Computed values

| formula | symmetry | system | functional | surface energy [J/m²] |
|---|---|---|---|---|
| monoclinic Ba₁₅PbO₄F₂₄ | Cm | (203̄) facet | DFT (r2SCAN) | 0.38 |
| SiTe | Cmc21 | (010) surface | DFT (r2SCAN) | 0.05 |
| tetragonal Co₂Al | P4/mmm | (001) facet | DFT (r2SCAN) | 2.37 |
| Hg8Zn7NiO16 | R-3m | (100) surface | DFT (r2SCAN) | 0.42 |